Calculated properties

Co(0001) with an adatom, reaction Co(hfac)2* → Co(hfac)2(g) at the added Co atom (originally bonded to 3 Co), 1.31 nm² surface cell by r²SCAN+rVV10 (remark: not checked against measurements; another spin state is close in energy; crowded by its periodic images) → desorption energy of the volatile etch product 4.26 eV
(001) surface of SnF4, reaction Sn(tfac)2* + 2 F* → Sn vacancy + SnF2(tfac)2(g) (tfac = trifluoroacetylacetonate) at a top Sn atom (originally bonded to 6 F), 1.65 nm² surface cell by ωB97M-V//r²SCAN+rVV10 (remark: not checked against measurements) → desorption energy of the volatile etch product 3.65 eV
(-111) surface of HfF4, reaction HfCl2* + 2 F* → Hf vacancy + HfF2Cl2(g) at a top Hf atom (originally bonded to 6 F), 1.78 nm² surface cell by ωB97M-V//r²SCAN+rVV10 (remark: not checked against measurements) → desorption energy of the volatile etch product 2.90 eV
(110)-oriented α-PdCl2, reaction Pd(en)* + 2 Cl* → Pd vacancy + PdCl2(en)(g) (en = ethylenediamine) at a top Pd atom (originally bonded to 4 Cl), 1.55 nm² surface cell by rev-vdW-DF2//r²SCAN+rVV10 (remark: not checked against measurements) → desorption energy of the volatile etch product 3.13 eV
F-covered monoclinic HfO2(-111), 18.3 F atoms/nm², reaction Hf(OiPr)* + 3 F* → Hf vacancy + HfF3(OiPr)(g) at a top Hf atom (originally bonded to 6 F; already out on the surface, 6.3 Å from its lattice site), on a reconstructed surface, cell area 1.31 nm² by r²SCAN+rVV10 (remark: not checked against measurements; a state may be metastable; the surface has many rebuilt forms, and lower ones may exist; the surface is metastable, as it has a lower form) → desorption energy of the volatile etch product 2.79 eV
bare r-SnO2(110) (r = rutile), reaction Sn(OiPr)4* + 4 H* (on O) → Sn vacancy holding 4 H + Sn(OiPr)4(g) at a top Sn atom (originally bonded to 5 O), 1.29 nm² surface cell by HSE06-D3(BJ)//r²SCAN+rVV10 (remark: not checked against measurements; a state may be metastable; sensitive to the slab's thickness) → desorption energy of the volatile etch product 3.64 eV
clean α-Al2O3(0001), reaction AlCl3(DME)* + 3 H* (on O) → Al vacancy holding 3 H + AlCl3(DME)(g) (DME = 1,2-dimethoxyethane) at a top Al atom (originally bonded to 3 O), 1.37 nm² surface cell by ωB97M-V//r²SCAN+rVV10 (remark: not checked against measurements; a state may be metastable) → desorption energy of the volatile etch product 3.65 eV
(01-12) surface of InF3, reaction In(PEt3)2* + 3 F* → In vacancy + InF3(PEt3)2(g) at a top In atom (originally bonded to 6 F), 1.17 nm² surface cell by RPBE//r²SCAN+rVV10 (remark: not checked against measurements; a state may be metastable; crowded by its periodic images) → desorption energy of the volatile etch product 1.54 eV
β-ZrF4(100) surface, reaction Zr(CH3COO)* + 3 F* → Zr vacancy + ZrF3(CH3COO)(g) at a top Zr atom (originally bonded to 6 F), 1.54 nm² surface cell by rev-vdW-DF2//r²SCAN+rVV10 (remark: not checked against measurements) → desorption energy of the volatile etch product 3.25 eV
(111) surface of CdF2, reaction Cd(HCOO)2* → Cd vacancy + Cd(HCOO)2(g) at a top Cd atom (originally bonded to 7 F), 1.50 nm² surface cell by HSE06-D3(BJ)//r²SCAN+rVV10 (remark: not checked against measurements; a state may be metastable) → desorption energy of the volatile etch product 4.02 eV
(111)-oriented Cu2O with a clean surface, reaction CuCl(py)2* + H* (on O) → Cu vacancy holding 1 H + CuCl(py)2(g) (py = pyridine) at a top Cu atom (originally bonded to 1 O), 1.24 nm² surface cell by r²SCAN+rVV10 (remark: not checked against measurements; another spin state is close in energy; crowded by its periodic images; its electronic state is in doubt) → desorption energy of the volatile etch product 3.75 eV
HfOF2 in amorphous form, reaction Hf(NH3)2* + 4 F* → Hf vacancy + HfF4(NH3)2(g) at a top Hf atom (originally bonded to 6 F), 1.39 nm² surface cell by ωB97M-V//r²SCAN+rVV10 (remark: not checked against measurements; a state may be metastable; one site of one small amorphous model) → desorption energy of the volatile etch product 3.90 eV
(100)-oriented MgO with a clean surface, reaction Mg(OiPr)2* + 2 H* (on O) → Mg vacancy holding 2 H + Mg(OiPr)2(g) at a top Mg atom (originally bonded to 5 O), 1.41 nm² surface cell by RPBE//r²SCAN+rVV10 (remark: not checked against measurements; a state may be metastable) → desorption energy of the volatile etch product 2.22 eV
fluorinated β-Ga2O3(010), with 11.6 F per nm², reaction Ga(en)* + 3 F* → Ga vacancy + GaF3(en)(g) (en = ethylenediamine) at a top Ga atom (originally bonded to 3 F and 2 O), 1.37 nm² cell by rev-vdW-DF2//r²SCAN+rVV10 (remark: not checked against measurements; the surface is metastable, as it has a lower form) → desorption energy of the volatile etch product 5.14 eV
(110) surface of MgF2, reaction Mg(Me2amd)* + F* → Mg vacancy + MgF(Me2amd)(g) (Me2amd = N,N'-dimethylacetamidinate) at a top Mg atom (originally bonded to 5 F), 1.58 nm² surface cell by ωB97M-V//r²SCAN+rVV10 (remark: not checked against measurements) → desorption energy of the volatile etch product 5.56 eV
(10-14) surface of MnCl2, reaction Mn(N2H4)* + 2 Cl* → Mn vacancy + MnCl2(N2H4)(g) at a top Mn atom (originally bonded to 5 Cl), 1.58 nm² surface cell by ωB97M-V//r²SCAN+rVV10 (remark: not checked against measurements) → desorption energy of the volatile etch product 3.04 eV